| Crystal | Symmetry | System | Method | net spin magnetic moment per cell [μB] | Maximum site-projected spin moment [μB] |
|---|---|---|---|---|---|
| BaPbTi2O6 | Pmm2 | N substituting for O (site 4 of 4), 16.7% N | DFT (PBE) | 1 | 0.278 |
| orthorhombic LiSi2N3 | Cmc21 | Sb atom occupying a Si lattice site, 1/12 substitution | DFT-LDA | 1 | 0.231 |